First-principles data

* trigonal Se (P3121), +3% uniaxial strain along [11-20]: vdW-DF2 mean electron effective mass 0.21 electron masses
* MgScAlTe4 (I-4, #82): DFT-HSE06 mean electron effective mass 0.50 electron masses
* C8H7SbSe2 (P21, #4): r2SCAN+D3(BJ) mean electron effective mass 0.62 electron masses
* RbAlP (C2/m): GLLB-SC mean electron effective mass 0.53 electron masses
* K2NaLaF6 (I4/m), +1.5% biaxial strain in the (001) plane: DFT-PBEsol mean electron effective mass 0.57 electron masses
* LiIBr2 (P63/mmc, #194): DFT-r2SCAN mean electron effective mass 0.38 electron masses
* CdSiO3 (P21/c), +2% uniaxial strain along [010]: HSEsol mean electron effective mass 0.38 electron masses
* C8H8N2O2 (C2/c, #15), 3 GPa: r2SCAN+D3(BJ) mean electron effective mass 1.53 electron masses
* InCl3, sheet: HSEsol mean electron effective mass 0.73 electron masses
* C10F8 (P21/c): rVV10 mean electron effective mass 6.42 electron masses
* CO2 (Pbcn, #60), 4 GPa: rVV10 mean electron effective mass 0.78 electron masses
* MoSeTe, free-standing 2D crystal: DFT-PBEsol (remark: doubtful) mean electron effective mass 0.59 electron masses
* Hf2SnSiO8 (Cmm2): DFT-r2SCAN mean electron effective mass 0.64 electron masses
* Lu2SSe2 (Immm): DFT-r2SCAN mean electron effective mass 0.38 electron masses
* ZnTe (P6422), at 4 GPa: DFT-HSE06 mean electron effective mass 0.24 electron masses [measured: ZnTe (F-43m) at ambient pressure: electron mass = 0.12 m_e (weighted average over directions)]
* Ga2Si2O7 (C2/m, #12), ε = -3.6% along [001], all other strain components zero: DFT-PBEsol mean electron effective mass 0.39 electron masses
* Sn2GeS6 (R-3, #148): rev-vdW-DF2 mean electron effective mass 0.39 electron masses
* Al4BP5 (I-4m2, #119): DFT-r2SCAN mean electron effective mass 0.38 electron masses
* GaI2 (Cm): DFT-r2SCAN mean electron effective mass 1.03 electron masses
* C6H2Br2N2O (P212121, #19), 2 GPa: r2SCAN+D3(BJ) mean electron effective mass 3.35 electron masses
* FrAg2CuSe2 (C2/m, #12): DFT-r2SCAN mean electron effective mass 0.58 electron masses
* Na2AgF3 (P-3m1, #164): DFT-r2SCAN mean electron effective mass 0.77 electron masses
* alpha-Bi2Te3, ε = +2.4% along [0001], all other strain components zero: rVV10 mean electron effective mass 0.09 electron masses [measured: unstrained Bi2Te3 (tetradymite, R-3m): electron mass = 0.58 m_e (density-of-states)]
* MnPbF6 (P-1), on the lattice of MnSnF6: DFT-HSE06 (remark: doubtful) mean electron effective mass 1.25 electron masses